DFT results

compound & symmetry & system & functional & remark & result \\
\hline
amorphous InGaZnO_x (In/Ga/Zn molar ratio 2/1/2) & - & O atom (bonded to 3 In; 3.43 Å from the defect) at an O vacancy (charge 0; the missing O was bonded to 1 In, 1 Ga and 1 Zn; nearest metals Ga at 1.5 Å, Zn at 1.6 Å, In at 2.2 Å, Zn at 3.3 Å and Zn at 3.4 Å) & HSE06 on r2SCAN geometries & such values missed their lab check; a learned potential made the glass & ¹⁷O quadrupole coupling C_Q (eQV_zz/h) 2.85 MHz \\
polar orthorhombic (Pca21) Hf0.5Zr0.5O2 with Sc on 3.12% of the cation sites and Ta on 3.12% of the cation sites & - & stress-free, one quasi-random Hf15Zr15ScTaO64 cell, uniform polarization reversal with the polar and spacer layers swapping roles & r2SCAN & the same calculation in r2SCAN+rVV10 missed its lab check; another path to the same state is lower; real films switch at far lower fields & forward-switching intrinsic E$_{c}$, from the steepest gradient of the energy–polarization path 12.5 MV/cm; intrinsic E$_{c}$ from the steepest slope of the path (backward) 12.7 MV/cm \\
bare W(110) & - & HfCl4 adsorbed on a full inhibitor layer of butyl(dimethylamino)dimethylsilane (bound by SiMe2(nBu)(NMe2) → SiC8H20N* + ½ H2; 2.0 per nm²), less one molecule per cell,, 1.48 nm² cell & r2SCAN+rVV10 & not checked against measurements; it binds more strongly between the inhibitors & energy change on adsorption of the intact molecule (negative if bound) -0.59 eV \\
A-lanthanum oxide & - & $\mathrm{H_{i}}$-$\mathrm{H_{i}}$, charge +2, at a 4-fold site of O, C1 but nearly Cs symmetry, local vibrational mode: the highest of 6, shared by the defect's H and H & r2SCAN & - & isotope shift of the harmonic frequency on replacing both H atoms of the defect with D -856.6 cm-1; harmonic isotopic frequency ratio ω_H/ω$_{D}$ (D substituted at both H sites of the defect) 1.369; ¹⁶O → ¹⁸O isotope shift of the harmonic frequency for an O atom 0.99 Å from the defect H atom -8.2 cm-1 \\
oxygen vacancy in amorphous In–Ga–O (In:Ga = 2:1) & - & structure 5, 180 atoms per cell & r2SCAN + transition-state theory & a learned potential made the glass; not checked against measurements; corrected for the glass's own relaxation & log₁₀ D$_{q}$ (cm² s⁻¹), q = +2, at 100 °C -18.2; log₁₀ D$_{q}$ (cm² s⁻¹), q = +2, at 200 °C -14.7; log₁₀ D$_{q}$ (cm² s⁻¹), q = +2, at 300 °C -12.4; log₁₀ D$_{q}$ (cm² s⁻¹), q = +2, at 400 °C -10.8 \\
bare cubic TaN(100), distorted & - & B atom (in B2H6; bonded to 3 H, and to N and Ta of the surface) of reacted B2H6 (rearranged), coverage 0.65 per nm² & PBEsol ΔSCF on r2SCAN+rVV10 geometries & its lab check passed, but had no case like this; the thin slab distorts; the surface is metastable, as it has a lower form; the slab is probably too thin, so it may be 0.4 eV off; other products may be lower & BE(B 1s) relative to the Fermi edge with single-line experimental calibration 190.80 eV \\
AuAl$_{2}$ (purple plague) & Fm$\bar{3}$m & one H atom captured by the Al monovacancy & r2SCAN+rVV10 on rescaled r2SCAN geometries & not checked against measurements & log10 of the vacancy-to-host-atom ratio at which half of the hydrogen is trapped at 100 °C -10.2; log10 of the vacancy-to-host-atom ratio at which half of the hydrogen is trapped at 400 °C -5.6; log10 of the vacancy-to-host-atom ratio at which half of the hydrogen is trapped at 800 °C -3.6 \\
aqueous cleavage of the Si-O bond of Si(OH)3-OAs(OH)2 (a cluster model of arsenic-doped oxide) by water (helped by H3PO4) & - & 3 added explicit waters, c(etchant) = 1 mol/L, along the associative path & PBE0-D3(BJ)/SMD//B3LYP-D4 & this method missed its lab check & relative Gibbs energy of the pre-reactive complex (25 °C, separated reactants as zero) 13.9 kJ/mol; Gibbs free energy of the first intermediate (adduct) relative to the separated reactants at 25 °C 53.9 kJ/mol; free energy of the hydrogen-transfer transition state TS2 with respect to the isolated reactants at 25 °C 66.8 kJ/mol; ΔG of the second intermediate vs. separated reactants (adduct, 25 °C) 68.1 kJ/mol; free-energy change from the separated reactants to the third transition state at 25 °C (breaking of the Si-O bond and transfer of 2 H) 68.4 kJ/mol; G(product complex) − G(separated reactants) at 25 °C 14.2 kJ/mol \\